Calculated properties

formula & case & theory & remark & result \\
\hline
CCHCO* dissociation into CHC* and CO* on Ir(111) with 4.8 preadsorbed CH$_3$C per nm² & supercell area of 1.03 nm² & harmonic transition-state theory on RPBE//rev-vdW-DF2 & - & log10 k$_{fwd}$ (s⁻¹) at 200 °C 5.1; log10 k$_{fwd}$ (s⁻¹) at 300 °C 6.6; log10 k$_{fwd}$ (s⁻¹) at 400 °C 7.7; log10 k$_b$ (s⁻¹ per site, unit coverages) at 300 °C 3.7 \\
the reaction NiCl* → Ni* + Cl* on Ni/Si-terminated NiSi(111) & - & harmonic transition-state theory on r2SCAN+rVV10//rev-vdW-DF2 & the same calculation in rev-vdW-DF2 missed its lab check on barriers; the saddle has no imaginary mode on a rigid slab; the surface itself rearranges; the barrier may be too low, as DFT didn't follow the whole path & log10 k$_{fwd}$ (s⁻¹) at 200 °C 3.7; log10 k$_{fwd}$ (s⁻¹) at 300 °C 5.3; log10 k$_{fwd}$ (s⁻¹) at 400 °C 6.3; log10 k$_b$ (s⁻¹ per site, unit coverages) at 300 °C 3.8 \\
MoO$_2$Cl$_2$* → MoOCl$_2$* + O* on Mo(110) already carrying 10.7 × 10¹⁴ H adatoms/cm² & supercell area of 1.12 nm² & harmonic transition-state theory on RPBE//rev-vdW-DF2 & the layer rearranges into a higher form than its reference, and a lower one may exist; it may split as it lands; may be too fast, as any rise to the separated fragments isn't counted & log10 k$_{fwd}$ (s⁻¹) at 200 °C 12.9; log10 k$_{fwd}$ (s⁻¹) at 300 °C 13.0; log10 k$_{fwd}$ (s⁻¹) at 400 °C 13.0 \\
the reaction CH3O* → CH3* + O* on Mo/N-terminated β-Mo2N(001) & - & harmonic transition-state theory on rev-vdW-DF2 & this method missed its lab check on barriers & log10 k$_{fwd}$ (s⁻¹) at 200 °C -0.4; log10 k$_{fwd}$ (s⁻¹) at 300 °C 1.9; log10 k$_{fwd}$ (s⁻¹) at 400 °C 3.6; log10 k$_b$ (s⁻¹ per site, unit coverages) at 300 °C -4.4 \\
loss of one H atom from adsorbed CH$_2$CHCHCH$_2$ to the surface, forming CH$_2$CHCHCH* and H*, on Si-terminated MoSi$_2$(112) in the tetragonal phase & - & harmonic transition-state theory on rev-vdW-DF2 & this method missed its lab check on barriers & log10 k$_{fwd}$ (s⁻¹) at 200 °C -2.0; log10 k$_{fwd}$ (s⁻¹) at 300 °C 0.6; log10 k$_{fwd}$ (s⁻¹) at 400 °C 2.4; log10 k$_b$ (s⁻¹ per site, unit coverages) at 300 °C 1.9; log10 of the fraction of gas-phase collisions with the surface that lead to reaction at 300 °C 0.0 \\
SiIOCH$_3$* → CH$_3$O* + SiI* on Si-terminated TaSi$_2$(10$\bar{1}$2) & - & harmonic transition-state theory on rev-vdW-DF2 & this method missed its lab check on barriers; a pose with a barely broken bond is lower & log10 k$_{fwd}$ (s⁻¹) at 200 °C 12.6; log10 k$_{fwd}$ (s⁻¹) at 300 °C 12.6; log10 k$_{fwd}$ (s⁻¹) at 400 °C 12.7 \\
the reaction Si2Cl6* → 2 SiCl3* on Si-terminated NbSi2(10-12) precovered with 3.9 CH3O per nm² & 1.53 nm² cell & harmonic transition-state theory on r2SCAN+rVV10//rev-vdW-DF2 & the same calculation in rev-vdW-DF2 missed its lab check on clean surfaces' barriers; the surface itself rearranges; the layer rearranges into a higher form than its reference, and a lower one may exist; an adsorbed state may be short-lived; only an estimate, as no saddle converged; may be too fast, as any rise to the separated fragments isn't counted & log10 k$_{fwd}$ (s⁻¹) at 200 °C 2.8; log10 k$_{fwd}$ (s⁻¹) at 300 °C 4.5; log10 k$_{fwd}$ (s⁻¹) at 400 °C 5.8 \\
elementary step CH$_3$C(O)$_2$CHC(CH$_2$)O* + O* → CH$_3$C(O)$_2$CHC(CH)O* + OH* on Ru(10$\bar{1}$5) & - & harmonic transition-state theory on rev-vdW-DF2 & this method missed its lab check on barriers & log10(k$_f$/s⁻¹) at 200 °C, per site at unit coverages -5.2; log10(k$_f$/s⁻¹) at 300 °C, per site at unit coverages -2.0; log10(k$_f$/s⁻¹) at 400 °C, per site at unit coverages 0.2; log10 k$_b$ (s⁻¹ per site, unit coverages) at 300 °C 4.1 \\
dissociation of adsorbed Al(CH$_3$)ClI into Al(CH$_3$)I* and Cl* on Al-terminated Al$_3$Ti(110) & - & harmonic transition-state theory on r2SCAN+rVV10//rev-vdW-DF2 & the same calculation in rev-vdW-DF2 missed its lab check on barriers & log10 k$_{fwd}$ (s⁻¹) at 200 °C 10.3; log10 k$_{fwd}$ (s⁻¹) at 300 °C 10.7; log10 k$_{fwd}$ (s⁻¹) at 400 °C 11.1; log10 k$_b$ (s⁻¹ per site, unit coverages) at 300 °C 12.2; log10 of the fraction of gas-phase collisions with the surface that lead to reaction at 300 °C 0.0 \\
the reaction AlH2(Me-amd)* → AlH2* + Me-amd* on Al/Ir-terminated IrAl(110) & Me-amd: N,N'-dimethylacetamidinate & harmonic transition-state theory on rev-vdW-DF2 & this method missed its lab check on barriers; a bond is so stretched that an adsorbate may be little more than its pieces; the barrier may be far too high, as the path may not begin at the reactant's lowest pose; DFT didn't follow the whole path & log10 k$_{fwd}$ (s⁻¹) at 200 °C -8.5; log10 k$_{fwd}$ (s⁻¹) at 300 °C -5.3; log10 k$_{fwd}$ (s⁻¹) at 400 °C -3.0; log10 k$_b$ (s⁻¹ per site, unit coverages) at 300 °C 4.7 \\
Ir(CH$_2$CHCH$_2$)(CO)$_2$* → Ir(CH$_2$CHCH$_2$)(CO)* + CO* on Si-terminated IrSi(011) (b < a < c) & - & harmonic transition-state theory on r2SCAN+rVV10//rev-vdW-DF2 & the same calculation in rev-vdW-DF2 missed its lab check on barriers; the barrier may be too low, as DFT didn't follow the whole path & log10 k$_{fwd}$ (s⁻¹) at 200 °C 4.6; log10 k$_{fwd}$ (s⁻¹) at 300 °C 6.0; log10 k$_{fwd}$ (s⁻¹) at 400 °C 7.0; log10 k$_b$ (s⁻¹ per site, unit coverages) at 300 °C 4.0 \\
reaction SiCl* + H* → HCl* + Si* on Si-terminated ZrSi2(021) (axes c < a < b) & - & harmonic transition-state theory on RPBE//rev-vdW-DF2 & - & log10(k$_f$/s⁻¹) at 200 °C, per site at unit coverages -6.3; log10(k$_f$/s⁻¹) at 300 °C, per site at unit coverages -2.9; log10(k$_f$/s⁻¹) at 400 °C, per site at unit coverages -0.5; log10 k$_b$ (s⁻¹ per site, unit coverages) at 300 °C 11.3 \\